First-principles data

Na6CeO5 (space group Cmcm) | DFT-r2SCAN | heat of formation: -2.00 eV per atom